monoclinic S4 Te2 Ti3 (C2/m) / HSE06+D3(BJ) / theoretical band gap: 0.00 eV
Hf3SSeTe4 (P3m1) / r²SCAN+D3(BJ) / theoretical band gap: 0.00 eV
Pb3ZnS2Te2 (P3m1) / WC / theoretical band gap: 0.94 eV
cubic Li3 Sn1 (Fm-3m) / HSE06 hybrid DFT / theoretical band gap: 0.00 eV
rhombohedral Al3 Ga1 In3 P7 (R3m) / HSE06 hybrid DFT / theoretical band gap: 1.95 eV
tetragonal hafnium silicate (I41/amd), +0.5% biaxial strain parallel to (001) / HSE06 hybrid DFT / theoretical band gap: 7.20 eV [measured: unstrained HfSiO4 (amorphous): band gap = 6.0 eV]
rhombohedral iron(III) bromide (R-3) / LDA+U / theoretical band gap: 1.34 eV
monoclinic Ge1 S1 Sn1 Te1 (Pm), uniaxial strain ε = +1.5% along [010] / vdW-DF-C09 / theoretical band gap: 0.54 eV
monoclinic C2H4N2S2 (P21/c), under 1 GPa pressure / rVV10 / theoretical band gap: 2.06 eV
hexagonal As2 La2 Pd1 (P63/mmc), under 1.5 GPa pressure / r²SCAN+SOC / theoretical band gap: 0.00 eV
monoclinic Ag2 Cu1 Sn9 (C2/m) / HISS+SOC / theoretical band gap: 0.00 eV
monoclinic Bi1 Ge1 Sb1 Se4 (Pm), Pm ordered phase, 67% dissimilar pairs / sX-LDA / theoretical band gap: 0.34 eV